* orthorhombic TiTaSi₂ (space group Pmmm), on the lattice of TiVSi2: LDA density of states within about 0.2 eV of the Fermi energy 0.511 states/eV per atom, average Fermi velocity 5.323 10⁵ m/s
* monoclinic Ni₃Cu₃InBi (space group Pm), +0.5% biaxial strain in the (001) plane: GGA-PBEsol first-shell In bond distance (max.) 2.840 Å, lattice strain Δd/d_0 of the (001) planes -0.529 %
* InScMn2O6 (space group P-3m1): GGA-PBE net spin moment 0.78 μ_B/atom
* HfSiCSn (space group R3m): rev-vdW-DF2 cell volume per atom 17.7 Å³/atom
* tetragonal ZnSn₃O₄ (space group P4mm): LDA (remark: doubtful: it includes the strain energy of another functional's geometry) formation energy per atom -1.42 eV atom⁻¹
* HfTeSe, isolated sheet: rSCAN ionization potential 5.07 eV
* SnSiO4 (space group C2221), +2% biaxial strain in the (001) plane: GGA-PBEsol (remark: doubtful) harmonic average of the effective mass of holes over crystal directions 3.856 mₑ
* SnGeO4 (space group P-421m): rigid-ion Morse (force field) K_0 244 GPa
* cadmium dichloride, isolated sheet, +1% uniaxial strain in its plane, at right angles to a shortest lattice vector: SevenNet-0+D3(BJ) (machine-learned potential) E_strained − E_unstrained 0.334 meV atom⁻¹, 2D uniaxial stress σ (positive in tension) 0.248 N/m
* rhombohedral Cd₂SnSiO₆ (space group R3), -1.2% biaxial strain in the (10-10) plane: GGA-PBEsol lattice constant c 14.62 Å, ρ_calc 6.741 g/cc, mean NN distance 1.913 Å, shortest bond length from O to its first coordination sphere 1.789 Å, first-shell O bond distance (max.) 2.188 Å, lattice strain Δd/d_0 of the (101̄0) planes 1.029 %
* tetragonal VTeF₂ (space group P4/mmm): r2SCAN+rVV10 (remark: not the ground state) density of states within about 0.2 eV of the Fermi energy 0.604 states/eV per atom, average Fermi velocity 3.523 10⁵ m/s, spin polarization near E_F 54.33 %, maximum spin magnetic moment on a single atom 1.995 μB
* tetragonal CsRbSn₂Br₆ (space group P4/mmm), +3% biaxial strain in the (100) plane, other dimensions held: r²SCAN calculated electronic band gap 0.92 eV